Simulation summary

According to TM, Ag2In3 (space group C2/m) (remark: doubtful: it includes the strain energy of another functional's geometry) has a ΔE_f of -0.01 eV per atom.
At the rMS-RPBEl level, a freestanding sheet of Mo2S3Se3Ti (space group Cm) (1 layer) (remark: doubtful: it includes the strain energy of another functional's geometry) shows a ΔE_f of -0.77 eV per atom.
At the PET-OMat-S (machine-learned potential) level, Co4Hf4InIr4Zn3 (space group P-43m) shows a ΔE_f of -0.51 eV per atom.
According to TPSS, Al4GaInN2P4 (space group Cm) (remark: doubtful: it includes the strain energy of another functional's geometry) has a ΔE_f of -0.57 eV per atom.
According to MACE-MPA-0 (machine-learned potential), NbIr2 (space group I41/amd) has a ΔE_f of -0.55 eV per atom.
At the r2SCAN+D3(BJ)+SOC level, AsRhZr (space group Pnma) (remark: doubtful: it includes the strain energy of another functional's geometry) shows a ΔE_f of -1.21 eV per atom.
According to r2SCAN+D3(BJ)-ATM, As2Ga5P3 (space group Cm) (remark: doubtful: it includes the strain energy of another functional's geometry) has a ΔE_f of -0.49 eV per atom.
According to r²SCAN, NiSi2Y2 (space group C2/m) has a ΔE_f of -0.87 eV per atom.